Computed values

formula, method, remark, result
hexagonal BN(0001) deposited on 1L-HfSe2, r2SCAN+rVV10, this method missed its lab check, out-of-plane static εr of the film 3.26
crystalline Cr3Al on amorphous Al2O3 with 2 O/nm² between them, r2SCAN with HSE06 band edges, a learned potential made the glass; doubtful, p-SBH 4.255 eV
orthorhombic ZrPtGe(001) deposited on monoclinic Ba3P14(011), r2SCAN+rVV10, -, minimum interfacial distance 2.30 Å; interface dipole 0.75 eV
hexagonal YSi2(11-20) deposited on full-Heusler Co2FeAl(111), r2SCAN+rVV10, -, work of separation W_sep 4.08 J m⁻²; minimum interfacial distance 2.22 Å; contact potential difference Φ(YSi2) − Φ(Co2FeAl) -0.24 eV